Simulation summary

## (101̄6)[12̄10] STGB in hcp Hf
r2SCAN results
remark: this method missed its lab check
GBE: 0.966 J m-2
excess volume per area, ΔV/A: 0.20 Å